First-principles data

Calculations on mercury on the indium site in InCu2LaO4 (No. 2) (1 in 4) with r²SCAN yield a net spin magnetisation per cell of 1 Bohr magnetons and a largest atomic spin magnetic moment of 0.201 Bohr magnetons.
Calculations on a neutral missing oxygen atom (site 1 of 5) in NbTaO5 (No. 6) (28-atom cell) with PBE (remark: doubtful: the moment doesn't fit the electron count, so bands are partly filled on this k-mesh) yield a net spin magnetisation per cell of 1.257 Bohr magnetons and a largest atomic spin magnetic moment of 0.419 Bohr magnetons.
Calculations on Se substituting for Br in CdSbS2Br (C2/m) (16.7% Se) with PBEsol (remark: doubtful: the moment doesn't fit the electron count, so bands are partly filled on this k-mesh) yield a net spin magnetisation per cell of 0.544 Bohr magnetons and a largest atomic spin magnetic moment of 0.076 Bohr magnetons.
Calculations on fluorine on the oxygen site (site 1 of 6) in MgI2O6 (No. 4) (8.33% F) with PBE yield a net spin magnetisation per cell of 1 Bohr magnetons.